We ran r2SCAN+rVV10 on the etch step (*O)3Ge(OH) + HCl(g) → (*O)3GeCl + H2O(g) (HCl replacing OH; Ge in place of the reacting Si atom) on α-cristobalite SiO2(101) with 4.9 single silanols per nm² (1.63 nm² cell) (remark: this method missed its lab check on barriers) and found that its ΔE‡ relative to the adsorbed reactants is 0.49 eV, its transition state energy ETS referenced to the free reactants is 0.09 eV and its reverse barrier from the adsorbed products is 0.59 eV. When the etch step (*Si)(*SiH)SiF2 + HCl(g) → (*SiH)SiClF2 + *SiH (HCl breaking the Si-Si back bond; once the site has reacted with 1 HF) on Si(110) surface with each topmost Si atom bonded to one H atom (computational cell spanning 1.25 nm² in the surface plane) is calculated with HSE06-D3(BJ)//r2SCAN+rVV10 with a ωB97M-V cluster correction (remark: r2SCAN+rVV10 missed its lab check on barriers), the ΔE‡ relative to the adsorbed reactants is 2.09 eV, the transition state energy ETS referenced to the free reactants is 1.87 eV and the backward activation energy Ea,b is 3.44 eV. We ran ωB97M-V//r2SCAN+rVV10 on the reaction NH2* + ethanedithiol → C2H5S2* + NH3 (ethanedithiol = 1,2-ethanedithiol) on NH2/NH-terminated amorphous Si3N4 (4.3 NH2/nm², 4.3 NH/nm²) (cell footprint 1.16 nm²) (remark: r2SCAN+rVV10 missed its lab check on barriers; a higher saddle may lie on the way; its edge-sharing tetrahedra may be unusually reactive; one patch of a glass that a learned potential made; the saddle covers only part of the step; the slab has a lower form) and found that its transition-state energy relative to the adsorbed state is 1.02 eV and its ΔETS (vs. separated reactants) is 0.20 eV. When the etch step (*Ge)(*GeH)2GeH + HF(g) + H2O(g) → (*Ge)(*GeH)2GeF + H2(g) + H2O(g) (HF replacing H, with H2O as the proton's relay) on Ge(110) surface with each topmost Ge atom bonded to one H atom (computational cell spanning 1.36 nm² in the surface plane) is calculated with r2SCAN+rVV10 (remark: this method missed its lab check on barriers), the ΔE‡ relative to the adsorbed reactants is 1.42 eV, the transition state energy ETS referenced to the free reactants is 0.73 eV and the reverse barrier from the adsorbed products is 1.52 eV.